Computed values

r²SCAN+rVV10 predicts that ZrCl4 on OCH3-functionalized α-cristobalite SiO2(101) (4.9 OCH3 per nm²) (adsorbed without dissociation, 0.61/nm²) (remark: distant slab atoms move, so it may depend on the cell's size) has a shortest bond from adsorbate Zr to surface O of 2.32 Å and a largest change in Zr-Cl bond length on adsorption of 0.095 Å. r²SCAN+rVV10 gives Zr(NMe2)4 adsorbed on Ge(100)-(2×1), with one OH and one H on each dimer, and every OH on the same side of the row (adsorbed without dissociation, 0.78/nm²) (remark: at best metastable, as a reacted form is lower in r2SCAN+rVV10) a shortest bond from adsorbate Zr to surface O of 2.40 Å, a shortest hydrogen bond (O-H···N, from the surface's H to the acceptor) of 1.73 Å, a largest change in Zr-N bond length on adsorption of 0.102 Å and a largest change in C-N bond length on adsorption of 0.023 Å.